Formula & System & Method & C–H bond length [angstrom] & Bond length d(C-C) [angstrom] & Vertical offset Δz from the highest non-H atom of the pre-adsorption surface [angstrom] \\
\hline
Mo(110)-(2×1) with 0.5 ML of O in threefold hollow sites & C atom (bonded to 3 H and C) of intact adsorbed EtCOOH, areal coverage of 0.89 per square nanometer & r2SCAN+rVV10 & 1.09 & 1.54 & 2.8 \\